NbFeRh14 (No. 123) by r2SCAN → nearest neighbours (Rh–Rh) 2.68 Å, nearest neighbours (Fe–Rh) 2.69 Å, nearest neighbours (Nb–Rh) 2.70 Å
RhCuSn4 (No. 140) by r2SCAN → nearest neighbours (Rh–Cu) 2.80 Å, nearest neighbours (Rh–Sn) 2.81 Å
ScCoSn3 (No. 65) by r2SCAN → nearest neighbours (Co–Sn) 2.37 Å, nearest neighbours (Sc–Sn) 3.22 Å
YIrSb (No. 62) by r2SCAN → nearest neighbours (Ir–Sb) 2.65 Å, nearest neighbours (Y–Ir) 3.01 Å
Cs3Rb3VI8 (No. 166) by r2SCAN+U+rVV10 → nearest neighbours (V–I) 2.94 Å, nearest neighbours (Rb–I) 3.59 Å, nearest neighbours (Cs–I) 3.76 Å
Sc2Rh4Ir2C (No. 139) by r2SCAN → nearest neighbours (Ir–C) 2.02 Å, nearest neighbours (Rh–C) 2.05 Å, nearest neighbours (Sc–Rh) 2.81 Å
K4CdAsP (R3m) by r2SCAN+rVV10 → nearest neighbours (Cd–P) 2.39 Å, nearest neighbours (Cd–As) 2.48 Å, nearest neighbours (K–P) 3.22 Å, nearest neighbours (K–As) 3.28 Å
Ba2Sr6Au (No. 225) by r2SCAN → nearest neighbours (Sr–Au) 3.11 Å, nearest neighbours (Ba–Sr) 4.42 Å